DFT results

Ba2CaAlGaP4 (Cm) by PBEsol+D3 (remark: doubtful: the gap is so narrow that the bands may be inverted) → harmonic average of the effective mass of holes over crystal directions 0.343 mₑ
hexagonal MgCdZnSe3 (P63mc, no. 186) by r2SCAN → harmonic average of the effective mass of holes over crystal directions 0.517 mₑ
hexagonal Ga5BN6 (P-62m, no. 189) by rev-vdW-DF2 → harmonic average of the effective mass of holes over crystal directions 1.939 mₑ
BeZnSn2As4 (I-4) by PBEsol → harmonic average of the effective mass of holes over crystal directions 0.079 mₑ, polycrystalline shear modulus in the Voigt-Reuss-Hill approximation 37.34 GPa, Young's modulus (Voigt–Reuss–Hill average) 93.82 GPa, elastic tensor component C11 97.06 GPa, elastic tensor component C12 48.20 GPa
Ga3Al3SbP2As3 (Cm) by PBEsol+D3(BJ) → harmonic average of the effective mass of holes over crystal directions 0.206 mₑ
monoclinic Li2MgZrS4 (P2/m, no. 10) by PBEsol → harmonic average of the effective mass of holes over crystal directions 0.680 mₑ, polycrystalline shear modulus in the Voigt-Reuss-Hill approximation 37.03 GPa, Young's modulus (Voigt–Reuss–Hill average) 91.33 GPa, maximum zone-centre vibrational frequency of the computational cell 359.9 cm^-1, isotropic Poisson ratio (VRH) 0.233, polycrystalline P-wave velocity 5.876 km s⁻¹
rhombohedral Ba3Lu4O9 (R32, no. 155) by r2SCAN → harmonic average of the effective mass of holes over crystal directions 1.032 mₑ
monoclinic CaYCuTe3 (P21/m, no. 11) by LDA → harmonic average of the effective mass of holes over crystal directions 0.414 mₑ
rhombohedral Al5GaN5P (R3, no. 146) by r2SCAN → harmonic average of the effective mass of holes over crystal directions 0.950 mₑ, median optical transition energy E_med 7.596 eV, energy relative to the composition-weighted average of Al6N5P and Ga6N5P in their R3 forms -9.218 meV per atom
trigonal ordered GaTe0.5S0.5 (P-3m1, no. 164), 2D form, layer count 1 by rev-vdW-DF2 → harmonic average of the effective mass of holes over crystal directions 0.176 mₑ
monoclinic Ge3S2I2 (C2/m, no. 12) by rVV10 → harmonic average of the effective mass of holes over crystal directions 0.262 mₑ
tetragonal In4SiCS2 (I-42m, no. 121) by r2SCAN → harmonic average of the effective mass of holes over crystal directions 0.686 mₑ, polycrystalline shear modulus in the Voigt-Reuss-Hill approximation 31.86 GPa, Young's modulus (Voigt–Reuss–Hill average) 82.81 GPa, energy relative to the composition-weighted average of In2CS and In2SiS in their P-4m2 forms -1.679 meV per atom, isotropic Poisson ratio (VRH) 0.300, polycrystalline P-wave velocity 4.760 km s⁻¹